First-principles data

MVS predicts that tetragonal ZrTiPd (P4/mmm) has a DOS near E<sub>F</sub> (about ±0.2 eV) of 0.704 states/eV per atom. EV93 predicts that tetragonal Rh<sub>5</sub>Zn<sub>4</sub>Si (110) (P4/mmm) (8.3 Å film) has a DOS near E<sub>F</sub> (about ±0.2 eV) of 0.563 states/eV per atom. PBEsol predicts that LaNiBi (F-43m) has an a-axis lattice constant of 6.627 Å, a density ρ of 9.280 g/cm³, an average distance from each atom to its closest neighbor of 2.869 Å and an average distance from La to its 4 nearest neighbors of 2.869 Å. SevenNet-l3i5 (machine-learned potential) predicts that In4PAs2Sb (I-42m) has a lowest Γ-point phonon frequency excluding acoustic modes (imaginary reported as negative) of 49.29 cm-1. PBEsol gives tetragonal MgHf<sub>4</sub>N<sub>5</sub> (I4/m) a B<sub>0</sub> of 258 GPa. rVV10 gives cubic Sc<sub>2</sub>IrAl (Fm-3m) a DOS near E<sub>F</sub> (about ±0.4 eV) of 0.448 states/eV per atom. PBEsol predicts that monoclinic Ba<sub>2</sub>Sr<sub>8</sub>Mg (110) (C2/m) (12.1 Å film) has a DOS near E<sub>F</sub> (about ±0.2 eV) of 1.552 states/eV per atom. r2SCAN predicts that Pd2Cd3In3 (Amm2) (remark: doubtful: the cell and its end members may not have kept one structure) has a PdIn<sub>3</sub>–PdCd<sub>3</sub> mixing energy (Cmcm endmembers as reference) of -5.087 meV atom⁻¹. Experimentally, MgO (Fm-3m) has a band gap of 7.6 eV. HISS gives MgO (P63mc) a theoretical minimum vertical band gap of 6.264 eV. MVS gives tetragonal TaRh (101) (P4/mmm) (9.1 Å film) (remark: doubtful: the cells may differ in a second way, such as a distortion that only some of them made, so their differences needn't come from the stated change) a work function φ of 4.65 eV. r2SCAN gives the (101) surface of Ba5Mg4In4 (C2/m) (9.4 Å film) (remark: doubtful: the cells may differ in a second way, such as a distortion that only some of them made, so their differences needn't come from the stated change) a DOS near E<sub>F</sub> (about ±0.2 eV) of 0.593 states/eV per atom. PET-MAD-S 1.6 (machine-learned potential) gives monoclinic Ag₄Si₂SeSTe₄ (Cm, monoclinic) a B<sub>0</sub> of 42 GPa. HSE06 predicts that C<sub>N</sub> in hexagonal HfN (P6<sub>3</sub>/mmc) (1 in 16) has a DOS near E<sub>F</sub> (about ±0.4 eV) of 0.123 states/eV per atom. PBEsol predicts that tetragonal BaGaAlTe<sub>4</sub> (100) (P4/nbm) (16.8 Å film) has an electron affinity (EA) of 4.18 eV. r2SCAN gives orthorhombic TaV<sub>3</sub>Pt<sub>12</sub> (Fmm2) a density ρ of 18.61 g/cm³, an average distance from each atom to its closest neighbor of 2.716 Å, an a-axis lattice constant of 8.986 Å, a cell length b of 11.03 Å, a unit-cell edge length c of 9.634 Å and an average distance from V to its 12 nearest neighbors of 2.753 Å. PBEsol gives tetragonal CuInSn<sub>2</sub> (110) (P4/mmm) (4.5 Å film) a work function φ of 4.44 eV.